Simulation summary

formula, space group, system, theory, remark, result
TaRh, No. 123, -, DFT (LDA), -, lowest Γ-point phonon frequency excluding acoustic modes (imaginary reported as negative) 142.2 cm^-1
Rb3RhH6, No. 225, -1.6% [110] uniaxial strain, PBEsol+DMFT, -, largest local d moment surviving at long times in the paramagnet 0.013 μB; largest instantaneous d-shell moment m_inst 1.054 μB
HgTe, No. 62, -, r2SCAN+D3(BJ), -, Γ-point frequency of the computational cell's topmost phonon branch 153.7 cm^-1
Li6BiSb, No. 123, -, DFT (PBEsol), -, calculated Eg 0.4 eV
Mg2CdSe2Te, No. 36, -, hybrid DFT (HSE06), -, atomic volume 29 Å^3/atom
SnZnSe2, No. 160, at 1 GPa, rVV10, -, atomic volume 28 Å^3/atom
K3RbBr4, No. 65, using the K3RbCl4 cell parameters, DFT (r2SCAN), -, "lowest Γ-point phonon frequency excluding acoustic modes (imaginary reported as negative) 30.10 cm^-1; relative permittivity εr (electronic contribution, averaged over directions) 2.612; directionally averaged long-wavelength refractive index 1.616"
Co3PtSi8, Pm-3m, -, r2SCAN-L, -, atomic volume 13 Å^3/atom
2H-VTe2, No. 194, -, rVV10, -, total magnetic moment per atom 0.3 μB per atom
MgGaAsO, No. 29, -, optPBE-vdW, -, atomic volume 18 Å^3/atom
ScInAl2N4, No. 12, -0.8% (100) biaxial strain, hybrid DFT (HSE06), -, calculated Eg 3.1 eV
ScGa4N5, No. 119, using the ScAl4N5 cell parameters, DFT (r2SCAN), -, calculated Eg 2.6 eV
Cd4STe3, No. 31, -, DFT (PBEsol), -, formation enthalpy -0.4 eV per atom
MgSn2P2, No. 36, -, vdW-DF3-opt2, -, atomic volume 25 Å^3/atom
Mg2HgCd3S3Te3, P31m, -, DFT (PBEsol), -, formation enthalpy -0.6 eV per atom
Pb2GeSi9, P3m1, -, HSE12, -, average DOS within approximately ±0.4 eV of the Fermi level 0.101 states/eV per atom
ZnPt2Si2, C2/m, -, DFT (PBEsol), -, average DOS within approximately ±0.4 eV of the Fermi level 0.270 states/eV per atom
Mo2N, R-3m, at 2 GPa, DFT (r2SCAN), -, volumetric strain -0.599 %
Nb4Ir, I4/m, -, HISS, without LO-TO splitting, highest-frequency Γ mode without LO–TO splitting 279 cm^-1
Mn3Pt, No. 194, -, MACE-MPA-0 (machine-learned potential), without LO-TO splitting, highest-frequency Γ mode without LO–TO splitting 215 cm^-1
CuPt-ordered GaAlAs2, R3m, -1.5% biaxial strain in the (0001) plane, hybrid DFT (HSE06), -, calculated Eg 1.9 eV
Rh4Ga3Ge, No. 123, -, PBEsol+DMFT, -, calculated Eg 0.0 eV
KAg3TiSe4, No. 215, -, PBEsol+SOC, -, electron effective mass m* 0.42 m_0
IrPt2Zn, No. 123, -, hybrid DFT (HSE06), -, atomic volume 14 Å^3/atom